DFT results

## hexagonal zirconium oxide Zr<sub>3</sub>O (P6/mmm)
PBEsol results
K<sub>0</sub>: 137 GPa

## SrAl2Sb2O7 (R32)
r2SCAN results
K<sub>0</sub>: 65 GPa

## MgTiNi2 (Fm-3m)
r2SCAN results
K<sub>0</sub>: 140 GPa

## hexagonal V<sub>2</sub>GeN (P6<sub>3</sub>/mmc)
r2SCAN results
K<sub>0</sub>: 160 GPa

## rhombohedral Al<sub>3</sub>SiBC<sub>4</sub> (R3m)
r2SCAN results
K<sub>0</sub>: 170 GPa

## tetragonal intermetallic Mo<sub>3</sub>Mn (P4/mmm)
r2SCAN results
K<sub>0</sub>: 204 GPa

## tetragonal intermetallic CoIr (P4/mmm)
r2SCAN results
K<sub>0</sub>: 261 GPa

## zinc-blende aluminium phosphide (F-43m)
LAK results
K<sub>0</sub>: 90 GPa
experiment: bulk modulus 95 GPa

## FePd3Ge4 (Pm)
PBEsol results
K<sub>0</sub>: 148 GPa

## ScTi2N2 (Immm)
r2SCAN results
K<sub>0</sub>: 181 GPa

## SrAs2O6 (P63/mcm)
r2SCAN+rVV10 results
K<sub>0</sub>: 129 GPa

## Ca6ScBi3N2 (I4/mmm), no spin
r2SCAN+rVV10 results
K<sub>0</sub>: 54 GPa

## tetragonal hafnium iron gallium hydride HfFeGaH (P4/nmm)
PBEsol results
K<sub>0</sub>: 156 GPa

## tetragonal lanthanum protactinium boride LaPaB<sub>8</sub> (P4<sub>2</sub>/mnm)
r2SCAN results
K<sub>0</sub>: 197 GPa

## Be4VO5 (P3m1)
r2SCAN+U results
K<sub>0</sub>: 200 GPa

## CrAl4C4 (P21/m)
PBEsol results
K<sub>0</sub>: 172 GPa